crystal & theory & remark & thermochemical onset at 0 K [eV] \\
\hline
gas-phase ion-pair formation e⁻ + RuMeF3 → RuF3⁻ + CH3⁺ + e⁻ & CCSD(T)//ωB97X-D3(BJ) & not checked against measurements; a ground state's spin is unsure & 8.79 \\